Computed values

Q: What does HSE06+SOC give for conduction-band electrons in Zn3Mo2O9 (P21/m, #11) (remark: The electrons are so heavy that they may hop rather than move in bands, which the calculation assumes)?
A: The largest ratio of power factor to scattering time at 300 K is 5.0 ×10¹⁰ W/(m K² s), the largest ratio of power factor to scattering time at 600 K is 7.3 ×10¹⁰ W/(m K² s) and the largest ratio of power factor to scattering time at 900 K is 8.5 ×10¹⁰ W/(m K² s).

Task: estimate the HSE06+SOC result for conduction-band electrons in LiP (P21/c, #14).
Answer: maximum power factor per unit relaxation time (PF/τ) for Seebeck magnitudes ≥ 100 μV/K at 300 K 3.9 ×10¹⁰ W/(m K² s) and maximum power factor per unit relaxation time (PF/τ) for Seebeck magnitudes ≥ 100 μV/K at 600 K 21 ×10¹⁰ W/(m K² s)